La3Co2Sn7 (space group P2/m, no. 10), Ni-for-Co substitution (Ni_{Co}), 1 in every 4 substituted; hybrid DFT (HSE06); substitution energy E_sub -1.19 eV
Na2AgP (space group Cmcm, no. 63), Ca-for-Na substitution (Ca_{Na}), 1 in every 16 substituted; MACE-MPA-0 (machine-learned potential); substitution energy E_sub -0.98 eV
tetradymite-type Sb2SeTe2, Ga-for-Sb substitution (Ga_{Sb}), 1 in every 14 substituted; rVV10; substitution energy E_sub 0.07 eV
epsilon-indium(II) selenide (space group P-6m2, no. 187), Ru-for-Se substitution (Ru_{Se}) (site 1 of 2), 1 in every 16 substituted; DFT (LDA) (remark: doubtful: it includes the strain energy of another functional's geometry); substitution energy E_sub 4.27 eV
CrGa4 (space group R-3m, no. 166), Co-for-Cr substitution (Co_{Cr}), 1 in every 5 substituted; DFT-PBEsol; substitution energy E_sub 0.04 eV
Z-phase NbCrN, Co-for-Cr substitution (Co_{Cr}), 1 in every 8 substituted; r2SCAN+rVV10 (remark: doubtful); substitution energy E_sub 0.24 eV
wurtzite-stannite Cu2HgSiSe4, Te-for-Hg substitution (Te_{Hg}), 1 in every 4 substituted; DFT-PBEsol (remark: doubtful); substitution energy E_sub 1.68 eV
La2Zn2AsSbO2 (space group P4mm, no. 99), Cd-for-Zn substitution (Cd_{Zn}), 1 in every 8 substituted; DFT (r2SCAN); substitution energy E_sub 0.29 eV
BiInMn2O6 (space group R3), As substituting for Bi, 1 in 4; hybrid DFT (HSE06); substitution energy E_sub 1.05 eV
HgB4O7 (space group Pmn21), Al substituting for B (site 2 of 2), 1 in 16; PET-OMAD-S (machine-learned potential); substitution energy E_sub -0.34 eV
ordered Hf0.5Zr0.25Ti0.25N (space group P3m1, no. 156), S-for-N substitution (S_{N}) (next to 6 Hf), 1 in every 16 substituted; TM (remark: doubtful: it includes the strain energy of another functional's geometry); substitution energy E_sub 2.71 eV
TiNb4C4 (space group I4/m, no. 87), B-for-C substitution (B_{C}), 1 in every 16 substituted; r2SCAN+D3(BJ)-ATM; substitution energy E_sub 0.32 eV
stannite Cu2CdGeSe4 (space group I-42m), Mg substituting for Ge, 1 in 5; hybrid DFT (HSE06) (remark: doubtful: it includes the strain energy of another functional's geometry); substitution energy E_sub -0.12 eV
Zr2Pd4ZnAl (space group P-3m1, no. 164), Fe-for-Pd substitution (Fe_{Pd}) (next to 4 Pd, 3 Zn and 4 Zr), 1 in every 16 substituted; DFT-PBEsol; substitution energy E_sub 1.44 eV
ordered Sn0.4375Ge0.4375Si0.125 (space group P3m1, no. 156), Pb-for-Ge substitution (Pb_{Ge}) (site 3 of 7), 1 in every 21 substituted; DFT (r2SCAN); substitution energy E_sub 0.59 eV
zinc orthosilicate-II, Ge-for-Zn substitution (Ge_{Zn}), 1 in every 8 substituted; r2SCAN+rVV10; substitution energy E_sub 2.65 eV
BaCu6SeTe6 (space group P2), I substituting for Te (site 2 of 4), 1 in 12; DFT (r2SCAN); substitution energy E_sub -0.31 eV
Rb2LaOsO6 (space group Fm-3m), Sc substituting for La, 1 in 4; SevenNet-l3i5 (machine-learned potential); substitution energy E_sub 1.12 eV
LaRhAl5 (space group P4/mmm), Zn substituting for Al (3-fold site), 1 in 20; DFT-PBEsol; substitution energy E_sub 0.52 eV
D022 TiAl3 (space group I4/mmm), As substituting for Al (site 1 of 2), 1 in 27; MACE-MPA-0 (machine-learned potential); substitution energy E_sub 0.02 eV
NbW3S6Se2 (space group Imm2, no. 44), As-for-Se substitution (As_{Se}), 1 in every 4 substituted; rVV10; substitution energy E_sub 1.50 eV
zinc indium selenide (ZnIn2Se4) (space group I41/amd, no. 141), Ga-for-Zn substitution (Ga_{Zn}), 1 in every 4 substituted; r2SCAN+rVV10; substitution energy E_sub 0.83 eV
CaCu4P2 (space group R-3m, no. 166), Si-for-P substitution (Si_{P}), 1 in every 8 substituted; DFT (r2SCAN); substitution energy E_sub 0.83 eV
tantalum(V) oxide (Ta2O5) (space group Cmmm, no. 65), S-for-O substitution (S_{O}) (site 3 of 3), 1 in every 30 substituted; r2SCAN+D3(BJ)-ATM; substitution energy E_sub 3.98 eV
ordered Ga0.5Al1.5BP3 (space group C2, no. 5), Si-for-P substitution (Si_{P}) (next to 2 Al and 2 B), 1 in every 18 substituted; DFT (r2SCAN); substitution energy E_sub 1.83 eV
Cu2Sn (space group P4/nmm, no. 129), As-for-Sn substitution (As_{Sn}), 1 in every 8 substituted; SG4 (remark: doubtful: it includes the strain energy of another functional's geometry); substitution energy E_sub 0.36 eV
Ba2CuO3 (space group Immm, no. 71), Br-for-O substitution (Br_{O}) (next to 2 Cu), 1 in every 15 substituted; MACE-MPA-0 (machine-learned potential); substitution energy E_sub 2.29 eV
Y3Ni2AuIn3 (space group P31m, no. 157), Sc-for-Y substitution (Sc_{Y}), 1 in every 9 substituted; WC (remark: doubtful: it includes the strain energy of another functional's geometry); substitution energy E_sub 0.32 eV
Si8C7Ge (space group Pmm2), B substituting for C (site 2 of 5), 1 in 14; hybrid DFT (HSE06); substitution energy E_sub 0.18 eV
ordered In0.5Ga0.5P0.5Sb0.5 (space group I212121, no. 24), Si-for-P substitution (Si_{P}), 1 in every 8 substituted; SevenNet-l3i5+D3(BJ) (machine-learned potential); substitution energy E_sub 0.97 eV
Mg2Ga (space group P-62m, no. 189), Sn-for-Mg substitution (Sn_{Mg}) (13-fold site), 1 in every 18 substituted; PET-OMat-S (machine-learned potential); substitution energy E_sub 0.26 eV
Ti3Ta2NbRu6 (space group P-3m1, no. 164), W-for-Ta substitution (W_{Ta}), 1 in every 8 substituted; DFT-PBEsol; substitution energy E_sub 1.42 eV